According to r²SCAN, a nearest-neighbor F$_{\mathrm{O}}$–V$_{\mathrm{O}}$ pair in corundum (Al$_2$O$_3$) (defect charge of -1) (remark: leaves out electrons in basins with no nucleus) has a Bader charge of Al (one atom 2.9 Å from the defect's centre) of 2.46 e, a Bader charge of O (one atom 3.0 Å from the defect's centre) of -1.70 e, a Bader charge of Al (one atom 3.1 Å from the defect's centre) of 2.51 e, a Bader charge of O (one atom 3.2 Å from the defect's centre) of -1.67 e, a Bader charge of Al (one atom 3.3 Å from the defect's centre) of 1.28 e and a Bader charge of O (one atom 3.5 Å from the defect's centre) of -1.68 e.
At the RPBE on r2SCAN geometries level, Au on Sc's site in Al3Sc (Pm-3m) (rich limits set by the pure elements or spontaneous vacancies, ignoring other compounds) (remark: not checked against measurements) shows a solution energy (Al-rich, Au from bulk Au) of 0.45 eV and a solution energy (Sc-rich, Au from bulk Au) of 2.19 eV.
According to GGA-PBEsol, Pca21-phase ZrO$_2$ in which Ce fills adjacent cation planes normal to a in turn, on 12.5% of the cation sites (Zr$_{28}$Ce$_4$O$_{64}$ cell, zero applied stress, homogeneous P reversal with polar → spacer and spacer → polar layer transformation) (remark: the same calculation in r2SCAN+rVV10 missed its lab check; real films switch at far lower fields) has an intrinsic coercive field from the path's steepest slope (forward) of 6.8 MV/cm and an intrinsic coercive field from the path's steepest slope (backward) of 7.0 MV/cm.
According to DD-PBE0 on r2SCAN geometries, an extra Zn atom in amorphous SiO2 (charge +1, Fermi level at mid-gap, mean over cells' lowest sites) (remark: not checked against measurements; a learned potential made the glass) has a solution energy (against a free Zn atom) of 0.14 eV.